With SevenNet-0 (machine-learned potential), we obtain for Al8N2AsP3Sb2 [No. 5] (remark: without LO-TO splitting) an ω_max(Γ) of 410 cm⁻¹.